Calculated properties

Compound	Case	Functional	Imag. freq. (abs. value) [cm-1]	sum of Hirshfeld atomic charges Σq over the fragment from reactant 1 [e]
the transition state of the gas-phase protolysis Pt(CH3)Cp(OH)2 + H2O → PtCp(OH)3 + CH4	singlet path	ωB97X-D3(BJ)	1280	0.09
saddle point for the gas-phase ZrCl3I + HI → ZrCl2I2 + HCl protonolysis reaction	singlet path	ωB97X-D3(BJ)	472	-0.06